{"compound": "CrIr6Ta", "space_group": "P4/mmm", "method": "DFT-LDA", "net magnetic moment [μB/atom]": 0.2}
{"compound": "O4SiTi", "space_group": "Cmmm", "method": "GW (G0W0 from PBEsol)", "calculated band gap [eV]": 2.9}